DFT results

Calculations on As at the S position (As_S) (site 2 of 4) in trigonal SnBi4S7 [P-3m1] (1 out of 21) with r2SCAN+rVV10 yield a total spin magnetic moment of the cell of 1 μB and a maximum local spin moment of 0.179 μB.

With AM05, we obtain for Al at the Ge position (Al_Ge) in trigonal Sr3Ga3Ge2TaO14 [P321] (1 out of 4) a total spin magnetic moment of the cell of 1 μB and a maximum local spin moment of 0.404 μB.

With rVV10, we obtain for Bi at the Sn position (Bi_Sn) in monoclinic HfSnPt2S8 [Cm] (1 out of 4) a total spin magnetic moment of the cell of 1 μB and a maximum local spin moment of 0.127 μB.

Calculations on Au at the In position (Au_In) in rhombohedral IGZO [R3m] (1 out of 4) with PBEsol yield a total spin magnetic moment of the cell of 2 μB and a maximum local spin moment of 0.852 μB.

Calculations on Sn at the Bi position (Sn_Bi) (7-fold site) in orthorhombic Bi2OSF2 [Pmc21] (1 out of 8) with rVV10 yield a total spin magnetic moment of the cell of 1 μB and a maximum local spin moment of 0.153 μB.

With PBEsol, we obtain for neutral La on the Tl site (La_Tl) (site 1 of 2) in monoclinic LaYTl2S4 [P2/m] (32-atom simulation cell) (remark: doubtful) a total spin magnetic moment of the cell of 0.315 μB and a maximum local spin moment of 0.043 μB.

With PBEsol+SOC, we obtain for Ga at the Fe position (Ga_Fe) (site 1 of 2) in monoclinic Cs7Fe4F15 [P21/c] (1 out of 8) a total spin magnetic moment of the cell of 26.98 μB, a maximum local spin moment of 3.591 μB and a largest orbital moment magnitude on any atom of 0.133 μB.

Calculations on As at the Se position (As_Se) (site 1 of 3) in rhombohedral Cd7Se3Te4 [R3m] (1 out of 9) with PBEsol (remark: doubtful) yield a total spin magnetic moment of the cell of 0.280 μB and a maximum local spin moment of 0.034 μB.

With r²SCAN, we obtain for Co at the Pt position (Co_Pt) in tetragonal Fr2PtH2 [I4/mmm] (1 out of 5) a total spin magnetic moment of the cell of 1 μB and a maximum local spin moment of 1.156 μB.

Calculations on neutral Mo on the Se site (Mo_Se) (site 1 of 2) in hexagonal Mo2SSe2Te [P-6m2] (36-atom simulation cell) with LDA (remark: doubtful: the moment doesn't fit the electron count, so bands are partly filled on this k-mesh) yield a total spin magnetic moment of the cell of 1.329 μB and a maximum local spin moment of 0.922 μB.

With OFR2, we obtain for neutral Pb on the Te site (Pb_Te) in orthorhombic Pb4S3Te [Amm2] (32-atom simulation cell) (remark: doubtful: the moment doesn't fit the electron count, so bands are partly filled on this k-mesh) a total spin magnetic moment of the cell of 1.122 μB and a maximum local spin moment of 0.204 μB.

Calculations on P substituting for O (site 2 of 2) in Pb3O4 [P42/mbc] (1 in 16) with PBEsol yield a total spin magnetic moment of the cell of 0.999 μB and a maximum local spin moment of 0.295 μB.

With PBEsol, we obtain for Sb at the Co position (Sb_Co) in monoclinic Sr2CoTeO6 [P21/c] (1 out of 4) a total spin magnetic moment of the cell of 8 μB and a maximum local spin moment of 2.350 μB.

Calculations on Nb substituting for Pt in PtS [P42/mmc] (1 in 16) with r²SCAN (remark: doubtful: the moment doesn't fit the electron count, so bands are partly filled on this k-mesh) yield a total spin magnetic moment of the cell of 2.259 μB and a maximum local spin moment of 1.167 μB.

Calculations on F at the O position (F_O) (site 1 of 3) in orthorhombic calcium selenate [Cmce] (1 out of 16) with PBEsol yield a total spin magnetic moment of the cell of 1 μB and a maximum local spin moment of 0.184 μB.

Calculations on Pb at the Li position (Pb_Li) (next to 4 Li and 4 Si) in cubic Li2MgSi [F-43m] (1 out of 32) with mBJ (remark: doubtful) yield a total spin magnetic moment of the cell of 0.249 μB and a maximum local spin moment of 0.019 μB.